When P41212 SiO2(001) on P4/mbm KAlF4(001) is calculated with r²SCAN+rVV10 with HSE06 band edges, the ΔE_v (SiO2 relative to KAlF4) is 1.79 eV and the ΔE_c (SiO2 relative to KAlF4) is -0.353 eV.
When PtTeS on MoTe2 is calculated with r²SCAN+rVV10 with HSE06 band edges (remark: unreliable, as it has next to no gap), the ΔE_c (PtTeS relative to MoTe2) is -1.16 eV.